We ran DFT-r2SCAN on PtCuAl (Imma, orthorhombic) and found that its electronic DOS in a window of about ±0.2 eV centered on the Fermi energy is 0.357 states/eV per atom.
We ran r2SCAN+rVV10 on PbBiTe3 (P21/m, monoclinic) and found that its electronic DOS in a window of about ±0.2 eV centered on the Fermi energy is 0.386 states/eV per atom.
When EuCo4P3 (P4/mmm) (-2% biaxial strain in the (001) plane) is calculated with DFT-HSE06, the electronic DOS in a window of about ±0.2 eV centered on the Fermi energy is 0.291 states/eV per atom, the spin polarisation in the vicinity of the Fermi level is 12.04 %, the maximum site-projected spin moment is 6.913 μB, the strain energy per atom is 11.53 meV/atom and the average in-plane stress (tensile positive) is -6.886 GPa.
When tetragonal YC2 (I4/mmm) (+2% uniaxial strain along [110]) is calculated with DFT-r2SCAN, the electronic DOS in a window of about ±0.2 eV centered on the Fermi energy is 0.245 states/eV per atom, the avg. Fermi velocity vF is 9.526 10⁵ m/s, the strain energy per atom is 3.291 meV/atom and the σ (uniaxial, tension positive) is 3.738 GPa.
When CoPt3 (P4/mmm, tetragonal) is calculated with WC, the electronic DOS in a window of about ±0.2 eV centered on the Fermi energy is 1.138 states/eV per atom, the avg. Fermi velocity vF is 3.782 10⁵ m/s, the spin polarisation in the vicinity of the Fermi level is -17.58 %, the maximum site-projected spin moment is 1.954 μB and the orbital magnetic moment of the most magnetic element is 0.064 μB. Experimentally, CoPt3 (L1_2 ordered, Pm-3m) has an ordered moment of 1.64 μB (for Co, bulk, chemically ordered, polarized neutron scattering).
We ran MS-PBEl on Zr3Ir2PdGaAl2 (Amm2, orthorhombic) (cell parameters taken from Ti3Ir2PdGaAl2) and found that its electronic DOS in a window of about ±0.2 eV centered on the Fermi energy is 0.340 states/eV per atom.
We ran DFT-PBEsol on A15 Cr3Pt (biaxial ε∥ = +2.25%, (111) plane) and found that its electronic DOS in a window of about ±0.2 eV centered on the Fermi energy is 1.478 states/eV per atom, its strain energy per atom is 10.77 meV/atom and its average in-plane stress (tensile positive) is 6.143 GPa.
When W2Ru7Co (P3m1, trigonal) (sheared by +6.75% between the [1-100] and [0001] axes) is calculated with DFT-HSE06 (remark: doubtful: the cells may be in different spin or electronic states, so their differences needn't come from the stated change), the electronic DOS in a window of about ±0.2 eV centered on the Fermi energy is 0.662 states/eV per atom, the spin polarisation in the vicinity of the Fermi level is -5.22 % and the maximum site-projected spin moment is 2.086 μB.
When Ti2Te3 (R-3) (-3% biaxial strain in the (10-10) plane) is calculated with DFT-PBEsol, the electronic DOS in a window of about ±0.2 eV centered on the Fermi energy is 0.638 states/eV per atom, the strain energy per atom is 17.73 meV/atom and the average in-plane stress (tensile positive) is -4.175 GPa.
When TaZnAl2 (I4/mmm) is calculated with DFT (LDA), the electronic DOS in a window of about ±0.2 eV centered on the Fermi energy is 0.411 states/eV per atom and the avg. Fermi velocity vF is 4.693 10⁵ m/s.
When MoNiAg2Al6 (Amm2) (-1% uniaxial strain along [100]) is calculated with DFT-HSE06, the electronic DOS in a window of about ±0.2 eV centered on the Fermi energy is 0.193 states/eV per atom, the strain energy per atom is 0.751 meV/atom and the σ (uniaxial, tension positive) is -1.456 GPa.
When RhPt3Pd2 (P4/mmm, tetragonal) is calculated with DFT-PBEsol, the electronic DOS in a window of about ±0.2 eV centered on the Fermi energy is 1.831 states/eV per atom.
We ran HSE06+D3(BJ) on WHfS4 (Cmm2, orthorhombic) and found that its electronic DOS in a window of about ±0.2 eV centered on the Fermi energy is 0.300 states/eV per atom.
We ran DFT-PBEsol on La4SbTe3 (Cmmm, orthorhombic) and found that its electronic DOS in a window of about ±0.2 eV centered on the Fermi energy is 0.564 states/eV per atom.
We ran r2SCAN+rVV10 on Al3Ni4 (I4/mmm, tetragonal) and found that its electronic DOS in a window of about ±0.2 eV centered on the Fermi energy is 0.586 states/eV per atom.
When Rb3OsS4 (I4/mmm, tetragonal) is calculated with DFT-r2SCAN, the electronic DOS in a window of about ±0.2 eV centered on the Fermi energy is 0.566 states/eV per atom, the spin polarisation in the vicinity of the Fermi level is 53.19 % and the maximum site-projected spin moment is 0.838 μB.
We ran DFT (LDA) on NiAgPd3Al (P-6m2) (remark: doubtful) and found that its electronic DOS in a window of about ±0.2 eV centered on the Fermi energy is 0.477 states/eV per atom.
We ran SCAN+rVV10 on ordered In0.6Ga0.4Bi (P4/mmm, tetragonal) (remark: doubtful) and found that its electronic DOS in a window of about ±0.2 eV centered on the Fermi energy is 0.479 states/eV per atom.
We ran r2SCAN-L on HfTiNbN3 (P3m1, trigonal) and found that its electronic DOS in a window of about ±0.2 eV centered on the Fermi energy is 0.393 states/eV per atom.
When Co3Ni2GeSi4 (Amm2, orthorhombic) is calculated with GAM, the electronic DOS in a window of about ±0.2 eV centered on the Fermi energy is 0.652 states/eV per atom.
We ran r2SCAN+rVV10 on InB4P3As2 (R3m) and found that its electronic DOS in a window of about ±0.2 eV centered on the Fermi energy is 0.157 states/eV per atom.
We ran SG4 on PdAuCu3 (C2/c, monoclinic) and found that its electronic DOS in a window of about ±0.2 eV centered on the Fermi energy is 0.314 states/eV per atom.
We ran DFT-PBEsol on FeIrPt6 (I4/mmm) and found that its electronic DOS in a window of about ±0.2 eV centered on the Fermi energy is 0.899 states/eV per atom, its spin polarisation in the vicinity of the Fermi level is 9.02 % and its maximum site-projected spin moment is 3.130 μB.
We ran optPBE-vdW on Ba2AuCuP2 (P-6m2) (at 6 GPa) and found that its electronic DOS in a window of about ±0.2 eV centered on the Fermi energy is 0.131 states/eV per atom.
We ran DFT (LDA) on Ta3W2Mo3 (Pmmm, orthorhombic) (biaxial ε∥ = +2%, (001) plane) and found that its electronic DOS in a window of about ±0.2 eV centered on the Fermi energy is 0.528 states/eV per atom.
When Hf6Bi2As (P-62m, hexagonal) is calculated with optB88-vdW, the electronic DOS in a window of about ±0.2 eV centered on the Fermi energy is 0.745 states/eV per atom.
We ran DFT-PBEsol on YCo2Si2 (I4/mmm, tetragonal) (20 GPa) and found that its electronic DOS in a window of about ±0.2 eV centered on the Fermi energy is 0.490 states/eV per atom.
When TiAu4 (I4/m, tetragonal) (+3% [110] uniaxial strain, lateral dimensions fixed) is calculated with DFT-PBEsol, the electronic DOS in a window of about ±0.2 eV centered on the Fermi energy is 0.669 states/eV per atom, the strain energy per atom is 9.899 meV/atom and the σ (uniaxial, tension positive) is 6.120 GPa.
We ran DFT-r2SCAN on ordered RbKPbSn0.5Si0.5 (Amm2, orthorhombic) and found that its electronic DOS in a window of about ±0.2 eV centered on the Fermi energy is 0.652 states/eV per atom.
When Ga4Sb3N (Pm-3m, cubic) is calculated with DFT-PBEsol (remark: doubtful), the electronic DOS in a window of about ±0.2 eV centered on the Fermi energy is 0.520 states/eV per atom.
When BaMgAg2Al (I-4m2, tetragonal) (+0.5% uniaxial deformation along [110]) is calculated with vdW-DF-cx, the electronic DOS in a window of about ±0.2 eV centered on the Fermi energy is 0.550 states/eV per atom.
When Ru7Co (Fm-3m, cubic) (biaxial ε∥ = -1.6%, (001) plane) is calculated with DFT-PBEsol, the electronic DOS in a window of about ±0.2 eV centered on the Fermi energy is 1.027 states/eV per atom, the strain energy per atom is 11.97 meV/atom and the average in-plane stress (tensile positive) is -9.433 GPa.